crystal  symmetry  case  experiment  functional  remark  result
ZrTi4N5  C2/m, No. 12  v_Ti[0] (site 1 of 2), 30-atom cell  -  r²SCAN  -  density of electronic states g(E) within roughly 0.4 eV on either side of the Fermi level 0.297 states/eV per atom
rocksalt MgS  -  -  formation enthalpy = -351 kJ/mol (rock-salt, 298 K)  r²SCAN  doubtful: it includes the strain energy of another functional's geometry  ΔHf -1.7 eV atom⁻¹
SnSSe  P2_1/m, No. 11  sheet, 2 layers  -  PBE+D3(BJ)  -  CBM depth below vacuum 5.2 eV
Sc6FeSb2  P-62m, No. 189  Ge_Sb, 1 in 6  -  GGA-PBEsol  -  substitution energy 0.4 eV